Simulation summary

compound	symmetry	system	method	remark	E_bind (single He interstitial) [eV]	volume change on inserting one He atom [Å^3]
Rh₃GaAs	P4/nmm	He at an interstitial site	r2SCAN meta-GGA	in a cell of 20 atoms	-1.63	3.4